Computed values

An unsupported (101) film with a thickness of 1.87 nm, made of copper dialuminide [No. 140] (30 atomic layers, both faces Al-terminated and cut 0.34 Å above the next Cu layer, 300 K, current along [010]) was studied in RPBE on rescaled r2SCAN geometries (remark: not checked against measurements), where its Sharvin conductance per width GSh/W at a Fermi-level offset of -0.2 eV equals 14.7 G₀/nm, its Sharvin conductance per width GSh/W at a Fermi-level offset of -0.1 eV equals 15.4 G₀/nm, its Sharvin conductance per width GSh/W at a Fermi-level offset of +0.1 eV equals 13.9 G₀/nm and its Sharvin conductance per width GSh/W at a Fermi-level offset of +0.2 eV equals 15.1 G₀/nm.
Y/Ta co-substituted Pca2₁ HfO2 (Y on 12.5% of cation sites, Ta on 12.5% of cation sites) (stress-free, one quasi-random Hf24Y4Ta4O64 cell) was studied in r2SCAN+rVV10, where its crystal density equals 9.891 g/cm^3 and its effective frequency of the polar phonons equals 300 cm^-1.